crystal & system & functional & remark & result \\
\hline
amorphous SiO2 with 4.1 OH per nm² & band of the Hf-Cl stretch of Cl bonded to Hf (one mode per cell) at the reacting site before the step O-H* + (O)2HfCl2* → (O)3HfCl* + HCl (earlier: HfCl4 binds at O-H and loses Cl as HCl, then the grafted group loses Cl as HCl to another O-H), 1.5 nm² cell & r²SCAN+rVV10 & one small patch, and a learned potential made the glass & mean bond length ⟨r⟩ of the stretching bonds 2.309 Å; interatomic force constant along the bond axis, from the Cartesian Hessian 16.2 eV/Å² \\
otherwise hydrogen-terminated Si(110) surface & band of the antisymmetric Ge-H stretch of GeH3 bonded to Ge (one mode per cell) at the reacting site before the step GeH3* → GeH* + H2(g) (at two bonded surface atoms (Ge-GeH3 and Ge-H)), 1.3 nm² cell & DFT-PBEsol & - & mean bond length ⟨r⟩ of the stretching bonds 1.539 Å \\